{"compound": "uncovered W(110) substrate", "system": "one impact of a neutral 25 eV Cl atom, incident along the normal, on a line that passes 0.87 Å from W at the top and 0.84 Å from W 2.1 Å below the top, slab at 0 K, at the moment of the greatest force on the projectile", "method": "RPBE on r2SCAN geometries", "remark": "not checked against measurements; one trajectory, not a mean", "relative potential energy (reference: substrate at rest, projectile far from the surface) [eV]": 14.22}
{"compound": "uncovered (-111) face of HfO2 in the monoclinic phase", "system": "one impact of a neutral 50 eV Ar atom, incident along the normal, aimed at a point 0.1 Å from the highest Hf atom, on a line that passes 1.69 Å from O at the top and 0.10 Å from Hf 0.9 Å below the top, slab at 0 K, at the moment of the greatest force on the projectile", "method": "r²SCAN", "remark": "not checked against measurements; the pseudopotentials make the closest collision's repulsion too high; one trajectory, not a mean", "relative potential energy (reference: substrate at rest, projectile far from the surface) [eV]": 41.36}
{"compound": "graphite (0001)", "system": "one impact of a neutral 14 eV Ar atom, 60° off-normal incidence, aimed along a line 1.79 Å from one top-layer C atom and 1.37 Å from another, substrate temperature 0 K, at the instant of maximum force on the projectile", "method": "r2SCAN+rVV10 on r2SCAN geometries", "remark": "not checked against measurements; one trajectory, not a mean", "relative potential energy (reference: substrate at rest, projectile far from the surface) [eV]": 2.52}
{"compound": "F-terminated Si(100)-(2×1) (one F per dimer atom)", "system": "one impact of a neutral 15 eV Ar atom, incident along the normal, on a line that passes 1.31 Å from Si 2.5 Å below the top and 0.63 Å from Si 3.9 Å below the top, slab at 0 K, at the moment of the greatest force on the projectile", "method": "PBEsol on r2SCAN geometries", "remark": "not checked against measurements; one trajectory, not a mean", "relative potential energy (reference: substrate at rest, projectile far from the surface) [eV]": 7.17}